With r²SCAN, we obtain for a neutral H interstitial defect (H(i)) in ZrVSi2O7 (No. 5) (periodic cell with 33 atoms) a net spin magnetic moment per cell of 8 Bohr magnetons and a highest spin moment of any atom of 2.442 Bohr magnetons. Calculations on a neutral vacancy on the Mn sublattice (V(Mn)) in MnCu3Te4 (No. 215) (periodic cell with 32 atoms) with HSE06 yield a net spin magnetic moment per cell of 8.538 Bohr magnetons and a highest spin moment of any atom of 4.133 Bohr magnetons. With PBEsol, we obtain for an Ir dopant on a Ti site (Ir(Ti)) in antiferrodistortive strontium titanium trioxide (substitution level 1/8) a net spin magnetic moment per cell of 1 Bohr magnetons and a highest spin moment of any atom of 0.457 Bohr magnetons. With r2SCAN+rVV10, we obtain for a Te dopant on a Cu site (Te(Cu)) in copper(II) metasilicate (No. 51) (substitution level 1/8) (remark: not the ground state) a net spin magnetic moment per cell of 5 Bohr magnetons and a highest spin moment of any atom of 0.612 Bohr magnetons.